DFT results

Compound, Case, Method, Remark, Result
metathesis reaction MoOF4 + SiH2Cl2 → MoOClF3 + SiH2ClF in the gas phase, -, transition-state theory with Eckart tunneling on ωB97M-V//ωB97X-D3(BJ), not checked against measurements, log₁₀[k∞(100 °C)/(cm³ molec⁻¹ s⁻¹)] -21.8; log₁₀[k∞(200 °C)/(cm³ molec⁻¹ s⁻¹)] -20.2; log₁₀[k∞(300 °C)/(cm³ molec⁻¹ s⁻¹)] -19.2; log₁₀[k∞(400 °C)/(cm³ molec⁻¹ s⁻¹)] -18.4
bare Cu(111), "reaction SiMe2(C2H4CF3)(NMe2) → C7H15F3NSi* + H* (by C-H scission; SiMe2(C2H4CF3)(NMe2) = (dimethylamino)dimethyl(3,3,3-trifluoropropyl)silane), 0.88 nm² cell, gas at 10 Pa", transition-state theory on rev-vdW-DF2//r²SCAN+rVV10, this method missed its lab check on sticking probabilities; crowded by its periodic images, "activation energy for reaction out of the adsorbed state from the Arrhenius equation at 250 °C 0.76 eV; decadic logarithm of the rate coefficient in s⁻¹ for reaction out of the adsorbed state at 250 °C 6.0; log kb (base 10, backward reaction, s⁻¹) at 250 °C 11.4; base-10 logarithm of the reactive sticking coefficient, 250 °C -6.4"
Si, "As substitutional adjacent to a Te substitutional, charge +1, atom: As with 3 Si at 2.35 to 2.36 Å, part of the defect", r²SCAN ΔSCF, such values missed their lab check; one k-point can split like atoms by about 0.3 eV, As 3d BE shift referenced to the arsenic-on-silicon defect with charge +1 -1.20 eV; initial-state As 3d binding-energy shift with respect to the As_Si defect with charge +1 -1.02 eV; final-state screening term in ΔEB(As 3d) relative to As_Si(q = +1) -0.18 eV
aqueous [NbOCl2(OH)(H2O)2] complex, S = 0 state in an octahedral environment, B3LYP-D4/C-PCM with 12 explicit outer waters, -, mean distance from niobium to the coordinated chlorine atoms 2.471 angstrom; mean Nb–O(oxido) bond length 1.736 angstrom; average niobium–hydroxide bond distance 1.877 angstrom; mean Nb–O(water) bond distance 2.254 angstrom; number of solute–H···OH₂ hydrogen bonds to the outer waters 5; number of hydrogen bonds accepted from outer-sphere water molecules 4
sixfold-coordinated site on GaF3(01-12), "reaction Ga(hfac)* + F* + Hhfac(g) → Ga(hfac)2* + HF(g) at a top Ga atom (originally bonded to 6 F), 2.01 nm² surface cell", ωB97M-V//r²SCAN+rVV10, not checked against measurements; a state may be metastable, reaction energy of ligand uptake 0.05 eV
(CH3)3CNH2(ads) on Mo(321), -, rev-vdW-DF2, this method missed its lab check, adsorption energy E_ads (negative = bound) -1.56 eV; formation energy w.r.t. CH4(g) + NH3(g) + H2(g) 1.04 eV
gas-phase dissociation HCOOMe → CH3OCO + H, parent molecule: methyl formate, PBE0-D3(BJ)//ωB97X-D3(BJ), not checked against measurements, dissociation energy at 0 K 4.08 eV
gas-phase reaction between ScCl3 and atomic H yielding ScCl2 and HCl by abstraction, -, ωB97X-D3(BJ), -, "entropy of activation at 298 K with respect to the free reactants (doublet channel, 1 bar standard state) -76.4 J/(mol K); change in zero-point energy on going from the free reactants to the doublet transition state 14.3 kJ mol⁻¹"